First-principles data

Calculations on the reaction MoCl5 → MoCl4* + Cl* at a full inhibitor layer of (dimethylamino)trimethylsilane (bound by SiMe3(NMe2) → SiC4H12N* + CH3*; 0.9 per nm²) on bare noncrystalline Al₂O₃ (1.11 nm² surface unit cell) with optB88-vdW//r2SCAN+rVV10 (remark: not checked against measurements; one patch of a glass that a learned potential made) yield an E(adsorbed products) − E(separated reactants) of -1.54 eV.

Calculations on Mo deposition on an Mo(110) substrate by thermal ALD with sequential exposures to Mo(CH₂CHCHCH₂)₃ and then O₃ (doses: 10 Pa for 2 s then 100 Pa for 10 s, with 5 s purges) with a mean-field microkinetic model on r2SCAN+rVV10//rev-vdW-DF2 (worse than guessing on published processes) (remark: this model missed its lab check; depends on steps whose barriers are unknown; the precursor already loosens a ligand as it lands; the model has no sink for the precursor's carbon, so any that stays limits growth; saturation is unsure, as dense layers rebuild the surface; no growth of Mo, with solid MoO2 favoured; that may be false, as this functional puts deposition too far uphill) yield a net GPC (Mo, 100 °C) of 0.00 atoms/nm², a net GPC (Mo, 200 °C) of 0.00 atoms/nm², a net GPC (Mo, 300 °C) of 0.00 atoms/nm² and a net GPC (Mo, 400 °C) of 0.00 atoms/nm².

With DD-PBE0 on HSE06 geometries, we obtain for F on O's site next to Li on Zn's site in InGaZnO4 [P2/m] (Ga and Zn ordered in rows, charge +1, spin 1/2, on the O site with 3 In and 1 Zn at a mean 2.12 Å, about Cs symmetry, nucleus: In with 6 O at 2.14 to 2.24 Å, 4.58 Å from the atom with the most spin, mean of 2 alike) (remark: the sign means little, as η is near 1) an indium-115 quadrupole coupling constant eQV_zz/h of 164 MHz.

With r²SCAN, we obtain for Cl at an interstitial site in amorphous In-Ga oxide (In:Ga = 3:1 at. ratio) (charge -1, as a chloride ion, with Cl bonded to In at 2.59 Å, In at 2.61 Å, In at 2.69 Å, In at 2.95 Å) (remark: a learned potential made the glass) a wavenumber of the highest harmonic normal mode of the defect in a frozen host of 258 1/cm and a Bader charge on that Cl atom of -0.69 e.

Calculations on the gas-phase dissociative ionization e⁻ + n-C6H14 → CH3CH2CHCH2CH2CH3⁺ + H + 2 e⁻ (parent molecule: hexane) with CCSD(T)//ωB97X-D3(BJ) yield a thermodynamic threshold energy at 0 K of 11.18 eV.

Calculations on gaseous P(CF3)⁺ (doublet, rearranged, cation of: (trifluoromethyl)phosphorus) with ωB97X-D3(BJ) yield a q_Hirshfeld(P) of 0.59 e and a Hirshfeld ρs(P) of 0.55.

With transition-state theory on rev-vdW-DF2//r2SCAN+rVV10, we obtain for the etch step (*O)SiF3 + HF(g) + HF(g) → *OH + HF(g) + SiF4(g) (HF breaking the last Si-O back bond, with a second HF as the proton's relay; once the site has reacted with 2 HF) on (101) surface of α-cristobalite SiO₂ with 4.9 fluorine atoms per square nanometer (1.63 nm² supercell) (remark: r2SCAN+rVV10 missed its lab check on barriers; a lower adsorbed state, with the proton already passed, may exist) a base-10 logarithm of the first-order rate constant in s⁻¹ for reaction of the adsorbed reactant at 25 °C of -8.1, a base-10 logarithm of the first-order rate constant in s⁻¹ for reaction of the adsorbed reactant at 250 °C of 0.4 and a base-10 logarithm of the first-order rate constant in s⁻¹ for reaction of the adsorbed reactant at 600 °C of 4.9.

With r²SCAN, we obtain for monoclinic Ga₂O₃ (β phase, C2/m) with a substitutional Ti density of 9.5×10²⁰/cm³ (2.5% of the Ga lattice sites) (periodic array of neutral dopants, site beside 6 O, at the undoped r2SCAN lattice) (remark: not checked against measurements; dopant states pin the Fermi level, so the carrier count is an estimate) a SOC correction to EF − EC in a rigid-band model of the pristine host at equal electron density of 0.000 eV.

With ωB97X-D3(BJ), we obtain for the transition state of the gas-phase reaction HfCpCl3 + SiCl(OSiH3)3 → HfCl4 + Si(OSiH3)3(cyclo[CHCHCHCHCH]) (singlet path; second reactant: a molecular model of a chloride; surface modeled: silica) an imaginary frequency magnitude of 134 1/cm, a r_Cl–Si (extra reactant–reactant bond) of 2.70 Å, a Mayer bond order of the additional Cl–Si bond between the two reactants of 0.32 and a Hirshfeld group charge Q of the atoms originating from the first reactant of 0.19 e.

With transition-state theory on r2SCAN+rVV10, we obtain for the reaction Ru(chd)(CO)3 → C9H7O3Ru* + H* (by C-H scission; Ru(chd)(CO)3 = tricarbonyl(1,3-cyclohexadiene)ruthenium) at a full inhibitor layer of butanethiol (bound by BuSH → C4H9S* + ½ H2; 5.7 per nm²), less one molecule per cell, on bare Ru(0001) (1.57 nm² cell, gas at 10 Pa) (remark: not checked against measurements; a product has no bond to the surface, and might desorb; an unconfirmed saddle; assumes that the H is carried off; with estimated vibrations) a base-10 logarithm of the per-site net rate in s⁻¹ at 150 °C, assuming no competing reactions of -12.8, a base-10 logarithm of the per-site net rate in s⁻¹ at 250 °C, assuming no competing reactions of -11.1 and a base-10 logarithm of the per-site net rate in s⁻¹ at 350 °C, assuming no competing reactions of -9.9.

With HSE06 on r2SCAN geometries, we obtain for an O atom (bonded to 2 In, 1 Ga and 1 Zn; to 1 In, 1 Ga and 1 Zn without the defect; 3.44 Å from the defect) at an O vacancy holding one H (charge -1; as H on metal; the missing O was bonded to 2 In, 1 Ga and 1 Zn; nearest metals Ga at 1.8 Å, In at 1.9 Å, Zn at 2.6 Å, In at 3.0 Å and Ga at 3.6 Å) in amorphous In-Ga-Zn oxide (In:Ga:Zn = 1:3:2) (remark: such values missed their lab check; a learned potential made the glass; it may ionize in a larger cell; metals trap two of the electrons, and in HSE06 such forms are almost never as stable as charge +1) a C_Q(¹⁷O) of 3.20 MHz.

Calculations on the 90° Shockley partial in GaP [F-43m] (Burgers vector 1/6⟨112⟩, line along ⟨110⟩, glide plane (111), core structure: glide set, with the double-period reconstruction, dipole array with cores 19 Å apart) with HSE06 on r2SCAN geometries (remark: not checked against measurements) yield a total energy per unit length of dislocation line, E_core + Eel + ESF, Ga/P core average of 0.630 eV/Å.

Calculations on an O atom (bonded to 2 In and 2 Ga; 3.01 Å from the defect) at an O vacancy holding one H (charge +1; as H on metal; the missing O was bonded to 4 In; nearest metals In at 2.2 Å, In at 2.3 Å, In at 2.4 Å, In at 2.5 Å and In at 3.7 Å) in amorphous In-Ga-O with In:Ga = 1:1 with LAK on r2SCAN geometries (remark: such values missed their lab check; a learned potential made the glass) yield a C_Q(¹⁷O) of 2.28 MHz.

Calculations on the jump of one solute Sn atom into a neighboring Rh vacancy in Rh [Fm-3m] (2.69 Å jump with fractional vector 0, 0.5, 0.5) with RPBE + a wind-force scattering model (remark: the same calculation in r2SCAN missed its lab check; its sign is often wrong in transition metals) yield an electron-wind coefficient K = Z*_wind ρ for current along the jump (negative for a push along the electron flow) of 67 uOhm cm.

With r²SCAN, we obtain for Sᵢ in titanium nitride (TiN) [Fm3̄m] (lowest-energy site, S kicks out N and occupies its site, S coordinated by 6 Ti and 6 N, host N displaced off-lattice) (remark: rough, from a coarse k-mesh) a V_rel of 22.6 Å3.

Calculations on missing oxygen atom in amorphous In-Ga-Zn oxide with In, Ga and Zn in the atomic ratio 2:1:2 (O site avg., first neighbours = 1 In + 2 Ga + 1 Zn) with r²SCAN (remark: a learned potential made the glass; not checked against measurements) yield a ΔE relative to the O-site average, q = +2 of 0.65 eV.

With r²SCAN, we obtain for the Mn_Al-H_i pair in aluminum (Al) [Fm3̄m] (108-site supercell, pair separation 1.70 Å, 4 common host neighbors, H coordinated by 5 Al) an excess relaxation volume of the pair over the two separated defects combined of -2.2 Å3, a largest shift in position of any host atom of 0.05 Å, a net Bader charge of manganese of -0.25 e, a d_min(Mn-Al) of 2.77 Å, an offset Δr(Mn) from the lattice site of 0.01 Å and a net Bader charge of hydrogen of -1.10 e.

With LAK on r2SCAN geometries, we obtain for a Ga atom (bonded to 4 O; 3.96 Å from the defect) at an O vacancy (charge +2; the missing O was bonded to 2 In, 1 Ga and 1 Zn; nearest metals Ga at 2.1 Å, In at 2.4 Å, In at 2.5 Å, Zn at 2.7 Å and In at 3.0 Å) in a-In–Ga–Zn–O with cation ratio In:Ga:Zn = 4:2:3 (remark: such values missed their lab check; a learned potential made the glass) a gallium-71 quadrupolar coupling C_Q of 15.5 MHz.

Calculations on the etch step (*Si)3Si(CH3) + H2O(g) + H2O(g) → (*Si)2Si(CH3)(OH) + *SiH + H2O(g) (H2O breaking the Si-Si back bond, with a second H2O as the proton's relay) on Si(111), with one CH3 on each top Si atom (1.15 nm² cell) with HSE06-D3(BJ)//r2SCAN+rVV10 (remark: not checked against measurements) yield an E_coads (both molecules before reaction, negative when bound) of -0.46 eV, an energy of reaction for infinitely separated reactants and products of 0.94 eV, a relative energy of the adsorbed product state (separated reactants = 0) of 0.64 eV and a desorption energy E_des of the volatile product of 0.30 eV.

With CCSD(T)//ωB97X-D3(BJ), we obtain for the process OsF₃(g) + e⁻ → OsF₂(g) + F⁺(g) + 2e⁻ (remark: not checked against measurements) a thermodynamic threshold energy at 0 K of 21.02 eV.

With r2SCAN + spin-orbit coupling, we obtain for Sr₂Au₆Zn₃ [R3̄c] (r2SCAN-optimized geometry) a ρ₀λ product along a (constant mean free path approximation) of 19.5 ×10⁻¹⁶ Ω m², a c-axis ρ₀λ figure of merit in the constant-mean-free-path approximation of 20.1 ×10⁻¹⁶ Ω m² and a resistivity-mean free path product ρλ in the constant-λ approximation (from the orientationally averaged conductivity) of 19.7 ×10⁻¹⁶ Ω m².

Calculations on the gas-phase dissociative ionization e⁻ + InCl2(NEt2) → InCl(NEt2) + Cl⁺ + 2 e⁻ with PBE0-D3(BJ)//ωB97X-D3(BJ) (remark: not checked against measurements) yield a thermodynamic threshold energy at 0 K of 16.55 eV.

Calculations on CH3Br adsorbed on Si-terminated hexagonal MoSi2(10-11) with rev-vdW-DF2 (remark: this method missed its lab check on binding energies) yield a harmonic free energy of adsorption at 10 Pa and 200 °C of 0.64 eV, a harmonic free energy of adsorption at 10 Pa and 300 °C of 0.84 eV and a harmonic free energy of adsorption at 10 Pa and 400 °C of 1.04 eV.

Calculations on the gas-phase reaction WCl₅ + CH₃OH → W(CH₃O)Cl₄ + HCl with CCSD(T)//ωB97X-D3(BJ) (remark: the same calculation in ωB97M-V missed its lab check on transition metals' reaction enthalpies; strong spin-orbit coupling is left out) yield a heat of reaction ΔH at 298 K of -50.5 kJ mol⁻¹.

Calculations on L12 HfRh₃ (orientation-averaged, single crystal, diffuse surface scattering (p = 0)) with PBEsol + a Boltzmann size-effect model (remark: not checked against measurements; its bulk resistivity comes from a calculation that missed its lab check) yield a resistivity at 295 K for a film thickness of 5 nm of 18.5 uOhm cm, a resistivity at 295 K for a film thickness of 10 nm of 14.8 uOhm cm, a resistivity at 295 K for a film thickness of 20 nm of 12.9 uOhm cm and a resistivity at 295 K for a film thickness of 50 nm of 11.8 uOhm cm.

Calculations on N on O's site in amorphous In-Ga-Zn oxide (In:Ga:Zn = 2:1:1) (at an O site originally bonded to Ga at 1.79 Å, Zn at 1.93 Å, In at 2.08 Å) with r²SCAN (remark: a learned potential made the glass; not checked against measurements, and a related check on crystals missed; one site in one model) yield an incorporation energy of ½N₂ into the O vacancy (initial charge 0, final charge -1, Fermi energy at the CBM, negative if exothermic) of 1.04 eV and an incorporation energy of ½N₂ into the O vacancy (initial charge +2, final charge -1, Fermi energy at the CBM, negative if exothermic) of 1.15 eV.

With r²SCAN, we obtain for an O atom (bonded to 3 Ga at 1.83 to 2.19 Å) (the lower in coupling of 2 such) in amorphous Ga₂O₃ (defect-free, melt-quenched sample 3) (remark: such values missed their lab check; a learned potential made the glass) a C_Q(¹⁷O) of 4.36 MHz and an electric-field-gradient (EFG) asymmetry η of 0.59.

Calculations on Si diffusing by the vacancy mechanism in zirconium nitride (ZrN) [Fm3̄m] (substitutional on the N site, paired with V_N) with r²SCAN (remark: not checked against measurements; activation energies built on it missed their lab check) yield a 3D migration barrier of 3.36 eV and an energy of the highest solute–vacancy exchange transition state above the lowest-energy solute–vacancy pair of 3.36 eV.

Calculations on a P atom (in Cl2OP; bonded to O and 2 Cl, and to Cu of the surface) of reacted POCl3 (split into Cl2OP (on Cu) and Cl (on Cu)) on adsorbate-free Cu(111) (θ = 1.14 nm⁻²) with r2SCAN ΔSCF on r2SCAN+rVV10 geometries (remark: not checked against measurements; other products may be lower) yield a vacuum-referenced P 2p3/2 BE shift (WF of the adsorbate-free surface added) from P coordinated to O and 3 Cl in POCl₃ vapor of -4.31 eV, an initial-state part of the P 2p3/2 shift (relative to P bonded to O and 3 Cl in gaseous POCl3, after adding the adsorbate-free surface's work function) of -1.29 eV and a final-state (screening) part of the P 2p3/2 shift (relative to P bonded to O and 3 Cl in gaseous POCl3, after adding the adsorbate-free surface's work function) of -3.02 eV.

With LAK on r2SCAN geometries, we obtain for an O atom (bonded to 2 Ga and 2 Zn; 2.60 Å from the defect) at an O vacancy (charge 0; the missing O was bonded to 3 Ga; nearest metals Ga at 1.5 Å, Ga at 1.7 Å, Ga at 2.3 Å, Ga at 3.1 Å and Zn at 3.1 Å) in a-In–Ga–Zn–O with cation ratio In:Ga:Zn = 1:4:1 (remark: such values missed their lab check; a learned potential made the glass) a C_Q(¹⁷O) of 3.08 MHz.

With r2SCAN+rVV10, we obtain for a short-circuited Ag(111)/ZrO₂(001)/Ag(111) capacitor with a polar Pca2_1 film (8 cation planes thick, fcc Ag strained to fit the film, abrupt single-domain model, polarization counted from cubic fluorite, at the interface that the polarization points toward) (remark: not checked against measurements; the electrode is strained by up to 5.3%) an areal density of O(film)–Ag(electrode) contacts of 3.8 per nm², a shortest contact distance between film O and electrode Ag atoms of 2.47 Å, an avg. contact length, film O to electrode Ag of 2.49 Å, an areal density of Zr(film)–Ag(electrode) contacts of 22.5 per nm², a shortest contact distance between film Zr and electrode Ag atoms of 2.96 Å and an avg. contact length, film Zr to electrode Ag of 3.28 Å.

With r2SCAN+rVV10, we obtain for the reaction [C2H3O2]* + HfCl4 → Cl* + [C2H3O2]HfCl3* at a full inhibitor layer of acetic acid (bound by AcOH + OH* → C2H3O2* + H2O; 4.1 per nm²), less one molecule per cell, on amorphous TiO₂ with 4.1×10¹⁴ OH/cm² (1.46 nm² surface unit cell) (remark: one patch of a glass that a learned potential made) a Bader charge of the reacting Ti atom at the transition state of 2.26 e, a Bader charge of the reacting O atom at the transition state of -1.28 e, a Bader charge of the reacting Hf atom at the transition state of 2.56 e and a Bader charge of the reacting Cl atom at the transition state of -0.62 e.